Calculated properties

At the hybrid DFT (HSE06) level, ScLaSi2O7 (C2, #5) (in the LuScSi2O7 lattice) shows a calculated Eg^dir of 6.987 eV.